BaSr2Sn3O9 (P4/mmm), -0.8% biaxial strain in the (001) plane / PET-OMAD-S+D3(BJ) (machine-learned potential) / volume: 13.2 A^3/atom
Mg2ZrGeO6 (R3) / SevenNet-0 (machine-learned potential) / isotropic shear modulus μ (Hill approximation): 69.87 GPa / polycrystalline Young's modulus (Hill): 179.5 GPa / c11: 270.8 GPa / c12: 121.1 GPa / c13: 74.66 GPa / c33: 195.5 GPa